DFT (PBEsol) run on Zr3Ni4BiAsSb2 in I222 (remark: doubtful) finished: hole mass (harmonic mean over directions) = 0.569 m_e
DFT (PBEsol) run on ordered CsMg0.5Cd0.5Sb0.5As0.5 in I2_12_12_1, no. 24 finished: hole mass (harmonic mean over directions) = 0.416 m_e, shear modulus (Hill average) = 12.86 GPa, Young's modulus (Hill average) = 31.59 GPa, highest zone-centre vibration of the computed cell = 239.4 cm⁻¹, energy of mixing from Cs2MgCdAs2 and Cs2MgCdSb2 in the P-4m2 structure = 9.560 meV/atom, Poisson's ratio (Hill average) = 0.229
TASK run on MgNiO3 in R-3 finished: hole mass (harmonic mean over directions) = 4.701 m_e
DFT (r2SCAN) run on MgAlGaHfO6 in R3, no. 146 (remark: doubtful) finished: hole mass (harmonic mean over directions) = 2.758 m_e